With PBE, we obtain for Li2CaPb (Fm-3m) a net magnetic moment μ of 0.00 μB per atom.
With r2SCAN, we obtain for Ba2Mn3As4 (Cmmm) a volumetric mass density of 5.54 g/cc, an energy relative to competing phases of 13 meV/atom and a cohesive energy of 3.78 eV per atom.